DFT results

When the (110) surface of ZrTiC2 in P4/mmm (6.8 Å film) is calculated with PBE, the surface energy γ is 1.51 J m⁻².